First-principles data

According to r²SCAN+D3(BJ), Al3Ga4N5AsP (#8) (remark: doubtful: it includes the strain energy of another functional's geometry) has a mixing energy relative to Ga4Al3N5P2 and Ga4Al3N5As2 in the Cm structure of 1.890 meV/atom.